First-principles data

PBE0-D3(BJ)//ωB97X-D3(BJ) gives the product complex of the gas-phase ligand exchange Ni(CH2CHCH2)Cp + SiCl4 → NiCpCl + SiCl3CH2CHCH2 (singlet) (remark: not checked against measurements) a relative enthalpy ΔH at 298 K (isolated reactants taken as zero) of -34.3 kJ mol⁻¹.

r²SCAN gives an Al vacancy in the interfacial region of pseudomorphic Al0.25Ga0.75N on GaN(0001) (4.2 Å into the Al0.25Ga0.75N from interface 1, the Ga face, (0001), of GaN against Al0.25Ga0.75N, at a site bonded to 4 N) (remark: one site in one model; a broken-symmetry spin state; the same calculation in HSE06 missed its lab check) a spacing of the (q/q−1) and (q+1/q) charge transition levels, U_eff = ε(q/q−1) − ε(q+1/q), at q = 0 of 0.92 eV.

rev-vdW-DF2 gives interstitial F in the subsurface of Ni/Si-terminated NiSi(010) (axes b < a < c, the most weakly bound atom of an adsorbed layer of 10.4 F atoms/nm² (6 per cell), with the others left on the surface, most stable site up to 2.15 Å deep) (remark: a whole plane shifted sideways, so it may depend on the slab's size; metastable, as a structure with a displaced host atom lies lower) a largest atomic displacement in the host lattice caused by all the cell's fluorine atoms together of 1.25 Å and an elastic energy stored in the cell's host lattice by all its fluorine atoms of 2.35 eV.

r²SCAN gives a Ga atom (bonded to 4 O; 3.14 Å from the defect) at an O vacancy holding two H (charge 0; as two H on metals; the missing O was bonded to 2 In and 1 Ga; nearest metals Ga at 2.0 Å, In at 2.0 Å, In at 2.2 Å, Ga at 3.2 Å and Ga at 3.4 Å) in amorphous In-Ga-Zn oxide (In:Ga:Zn = 3:2:1) (remark: such values missed their lab check; a learned potential made the glass) a C_Q(⁷¹Ga) of -21.3 MHz and a η (EFG) of 0.30.